When the (100) surface of AgCuAl2Se4 in I-42m (8.4 Å film) is calculated with PET-OMat-S (machine-learned potential), the surface energy is 0.81 J/m².

We ran HSE06 on a neutral vacancy on the Ga sublattice (site 1 of 4) in Ga4N3As in Pmn21, orthorhombic (32-atom simulation cell, with respect to the elemental phases) (remark: doubtful: it includes the strain energy of another functional's geometry) and found that its defect formation energy is 5.29 eV.

We ran MACE-MPA-0 (machine-learned potential) on a neutral Ge-on-Co antisite defect in La5Co2Ge in Fmmm, orthorhombic (32-atom simulation cell, with respect to the elemental phases) and found that its defect formation energy is -1.58 eV.

When a Sb substitutional on Bi in Zr6CuBi2 in P31m, trigonal (1 in every 6 substituted) is calculated with r2SCAN+SOC, the density of states within about 0.4 eV of the Fermi level is 0.754 states/eV per atom.

When the BaSr2Ca3(110) surface in P4/mmm, tetragonal (t_film = 13.0 Å) is calculated with r2SCAN (remark: doubtful: the cells may differ in a second way, such as a distortion that only some of them made, so their differences needn't come from the stated change), the work function is 2.57 eV.

When NiCu3Al in Cm, monoclinic is calculated with PBEsol+DMFT, the largest lasting moment of a d shell in the paramagnet is 0.245 μB, the largest instantaneous moment of a d shell is 1.010 μB and the mass enhancement of the quasiparticles is 1.666.

We ran rVV10 on the MgNiO3(0001) surface in R-3, rhombohedral (t_film = 4.5 Å) and found that its calculated band gap is 1.39 eV.

We ran HSE06 on a (010) thin film of MgSc3Zn (film thickness ca. 10 Å, Miller indices {001} referred to the underlying tetragonal lattice) and found that its calculated band gap is 0.00 eV.

We ran HSE06 on the In2AlN3(100) surface in I-4m2, tetragonal (t_film = 6.7 Å) and found that its calculated band gap is 1.60 eV.

We ran r2SCAN on the neutral Ga self-interstitial in Ga3Al5P7As in R3m, rhombohedral (48-atom simulation cell, with respect to the elemental phases) and found that its defect formation energy is 3.80 eV.

When Br substituting for Se (site 2 of 2) in W2SSe2Te in P3m1 (1 in 8) is calculated with r2SCAN+D3(BJ), the substitution energy is 1.50 eV.

We ran HSE06 on La2Zn4Al3Si in P-4m2, tetragonal and found that its density of states within about 0.4 eV of the Fermi level is 0.234 states/eV per atom.

When the (100) surface of CaIrSn in P4/nmm (4.4 Å film) is calculated with LDA (remark: doubtful: it includes the strain energy of another functional's geometry), the surface energy is 1.26 J/m².

When the neutral C interstitial in La6In2NO in Fm-3m, cubic (40-atom simulation cell, with respect to the elemental phases) is calculated with PBEsol, the defect formation energy is 1.12 eV.

We ran r2SCAN on a sheet of ZrReSe4 and found that its lattice constant a is 6.985 Å, its lattice constant b is 12.27 Å and its height between the outermost atoms is 3.590 Å.

We ran LDA on AlInGaTe3 in C2/m, monoclinic and found that its energy of formation is -0.28 eV per atom.

When YPdZn in P-62m is calculated with PBEsol, the volume is 19.0 Å³ per atom.

We ran r2SCAN on the Mn2Ga2Si(0001) surface in P-3m1, trigonal (t_film = 5.0 Å) and found that its work function is 4.50 eV.

When the (010) surface of Sr2GaSbP in P21/m (6.6 Å film) is calculated with LDA, the calculated band gap is 0.00 eV.

We ran HSE06 on the BaMgPt2Al(100) surface in I-4m2, tetragonal (t_film = 8.6 Å) and found that its calculated band gap is 0.00 eV.

We ran r2SCAN+SOC on a Pb substitutional on Ga in TaPt9Ga2 in P4/mmm, tetragonal (1 in every 8 substituted) (remark: doubtful: it includes the strain energy of another functional's geometry) and found that its substitution energy is 1.70 eV.

When a neutral N interstitial in Sc2In3AlN6 in Cm (24-atom cell) is calculated with MS2, the net spin moment of the cell is 1 μB and the largest spin moment on one atom is 0.265 μB.

We ran HSE06 on a neutral vacancy on the Ir sublattice (site 1 of 3) in Sr2Ir5Ge4 in Fmmm, orthorhombic (periodic cell with 33 atoms) and found that its density of states within about 0.4 eV of the Fermi level is 0.296 states/eV per atom.

We ran LDA on a (110) thin film of Ti2TaBi (with a thickness of about 12 Å) and found that its work function is 4.08 eV.